Crystal  Case  Functional  Closest Al-Ru separation at the solute atom [Å]  Al solute charge from Bader analysis [e]  V_Voronoi of the Al solute [Å^3]
Al at the (11-24)[1-100] symmetric tilt grain boundary in hcp Ru  most stable site, one solute atom per 0.65 nm²  r2SCAN  2.37  2.01  14.2